We ran r2SCAN on the (110) surface of Tl2MnSnTe4 (I-42m) and found that its ionization potential (IP) is 4.70 eV.

When BaLaFeO4 (I4mm) is calculated with HSE06, the HSE06 birefringence at 193 nm is 0.308 and the refractive index n at 193 nm from the HSE06 band structure is 2.12.

We ran r2SCAN on BaCu3O4 (Cmmm) and found that its largest site-resolved magnetic moment is 0.57 Bohr magnetons and its J_s is 0.00 T.

We ran B3LYP on Cd3ZnTe4 (I-42m) and found that its theoretical minimum direct band gap is 1.57 eV, its theoretical SOC-corrected band gap is 1.26 eV, its calculated density is 5.34 g/cm³ and its formation energy with respect to competing phases is 4 meV per atom.

We ran r2SCAN on Sc3GeSe2 (Immm) and found that its atomic volume is 20.6 A^3/atom.

When MnNiAs (Pnma) is calculated with r2SCAN, the calculated density is 7.53 g/cm³, the formation energy with respect to competing phases is 15 meV per atom, the cohesive energy (E_coh) is 3.98 eV/atom and the electronic density of states at the Fermi level N(E_F) is 0.24 per eV per atom.

When Mg2ZnN2 (I4/mmm) is calculated with Boltzmann equation in r²SCAN, the off-diagonal fraction κ_OD/κ_L at 300 K (BTE, r2SCAN) is 1.37 %, the ratio of largest to smallest principal lattice thermal conductivity at 300 K from the phonon Boltzmann equation at the r²SCAN level is 1.29, the κ_lat along the lowest-conductivity axis (T = 300 K, BTE, r²SCAN) is 16.31 W/mK, the mean relative phonon linewidth at 300 K (BTE, r2SCAN) is 1.47 %, the r2SCAN BTE lattice thermal conductivity at 300 K, averaged over x, y and z is 17.87 W/mK and the average lattice thermal conductivity at 300 K for a grain size of 20 nm (r2SCAN) is 6.92 W/mK.

We ran r2SCAN on normal spinel MgIn2O4 and found that its ΔE_f is -2.14 eV/atom.

When Ta2Te3 (C2/m) is calculated with vdW-DF-cx, the ΔE_f is -0.34 eV/atom.

We ran r²SCAN+rVV10 on melilite-type Na2LiBe2F7 and found that its modulus of elasticity in shear is 18 GPa and its Young's modulus is 48 GPa.

When Ag2InGaTe4 (I-4) (temperature: 300) is calculated with Boltzmann equation in PET-OMAD, on a structure that the potential relaxed and DFT didn't, the off-diagonal fraction κ_OD/κ_L at 300 K (phonon Boltzmann transport, MLFF) is 4.26 %, the fractional four-phonon scattering rate Γ_4/Γ_tot of heat-carrying phonons at 300 K from the Boltzmann transport equation (BTE) using an ML interatomic potential is 24.7 %, the cutoff MFP giving half of the total lattice thermal conductivity at 300 K by the BTE with a machine-learned force field is 88.5 nm, the lattice thermal conductivity κ_a at 300 K (Boltzmann transport, ML potential) is 1.95 W/mK, the lattice thermal conductivity κ_b at 300 K from BTE calculations with an ML potential is 1.95 W/mK and the lattice thermal conductivity along [001] at 300 K obtained by solving the BTE with MLIP force constants is 1.78 W/mK.

When the (311) Si2Se surface (Ama2) is calculated with r2SCAN, the E_surf is 0.78 J/m^2.